PBEsol on HSE06 geometries predicts that Zn on Si's site in alpha-quartz SiO2 [P3221] (charge -1, spin 1/2, about C2 symmetry, nucleus: Si with 4 O at 1.58 to 1.63 Å, 1.58 Å from the atom with the most spin, mean of 2 alike) (remark: the isotropic part lacks core polarization) has an isotropic ²⁹Si hyperfine coupling a of 8.97 MHz and an axial ²⁹Si hyperfine coupling b (A∥ = a + 2b) of -0.64 MHz.

hybrid DFT (HSE06) gives a substitutional Co impurity at the Si site (Co_Si) in 4H-SiC (4H polytype, charge -2, spin 3/2, on the hexagonal site of Si, about C3v symmetry, nucleus: Si with 4 C at 1.82 to 1.91 Å, 3.07 Å from the atom with the most spin, mean of 6 alike) (remark: the isotropic part lacks core polarization) an isotropic ²⁹Si hyperfine coupling a of -2.84 MHz and an axial ²⁹Si hyperfine coupling b (A∥ = a + 2b) of -0.39 MHz.

DD-PBE0 on HSE06 geometries gives a Te-vacancy complex (Te_Si–V_Si) in Si (charge -1, spin 1/2, about Cs symmetry, nucleus: Si with 4 Si at 2.36 Å, 4.0 Å from the atom with the most spin, mean of 2 alike) (remark: the isotropic part lacks core polarization) an isotropic ²⁹Si hyperfine coupling a of -10.9 MHz and an axial ²⁹Si hyperfine coupling b (A∥ = a + 2b) of -1.93 MHz.

r2SCAN on HSE06 geometries gives a F–vacancy defect pair (F_O–V_N) in sinoite (Si2N2O) (charge +1, spin 1/2, about C1 symmetry, nucleus: Si with 1 O at 1.61 Å and 2 N at 1.70 to 1.73 Å, with the most spin) (remark: this charge is never the stable one; the isotropic part lacks core polarization) an isotropic ²⁹Si hyperfine coupling a of -370 MHz and an axial ²⁹Si hyperfine coupling b (A∥ = a + 2b) of -28.7 MHz.

hybrid DFT (HSE06) gives interstitial H next to interstitial H in HfSiO4 [I41/amd] (charge -1, spin 1/2, about C2 symmetry, nucleus: Si with 4 O at 1.63 to 1.64 Å, 2.22 Å from the atom with the most spin, mean of 2 alike) (remark: this charge is never the stable one; the isotropic part lacks core polarization) an isotropic ²⁹Si hyperfine coupling a of 8.04 MHz and an axial ²⁹Si hyperfine coupling b (A∥ = a + 2b) of -0.93 MHz.

hybrid DFT (HSE06) predicts that a C–vacancy defect pair (C_Si–V_N) in beta-Si3N4 (charge 0, spin 1/2, on the N site with 3 Si at a mean 1.73 Å, about Cs symmetry, nucleus: Si with 3 N at 1.75 to 1.77 Å, 3.28 Å from the atom with the most spin) (remark: the isotropic part lacks core polarization) has an isotropic ²⁹Si hyperfine coupling a of -9.73 MHz and an axial ²⁹Si hyperfine coupling b (A∥ = a + 2b) of -1.37 MHz.